## CuLi5S3 (P3m1, #156)
PBEsol results
thermal pressure coefficient at 300 K (PBEsol): 3.58 MPa/K